Simulation summary

* α-cristobalite SiO2(101) with 4.9 single silanols per nm², etch step (*O)Si(CH3)3 + HCl(g) → *OH + SiCl(CH3)3(g) (HCl breaking the last Si-O back bond), 1.63 nm² cell: rev-vdW-DF2//r2SCAN+rVV10 (remark: r2SCAN+rVV10 missed its lab check on barriers) activation barrier relative to the adsorbed reactants 1.08 eV, transition state energy E_TS referenced to the free reactants 0.85 eV, transition-state energy relative to the adsorbed products 1.11 eV, overall energy barrier (largest increase from any state to a subsequent one, including desorption) 1.08 eV
* Si(100)-(2×1):NH2,H with one NH2 and one H per dimer and the NH2 groups aligned along one side of the row, reaction N-H* + InMe3 → N-InMe2* + CH4 (first ligand exchange), 1.18 nm² supercell: RPBE//r2SCAN+rVV10 (remark: r2SCAN+rVV10 missed its lab check on barriers) activation barrier relative to the adsorbed state 0.92 eV, relative energy of the transition state (zero = separated reactants) 0.93 eV, barrier for the back reaction of the adsorbed products 1.69 eV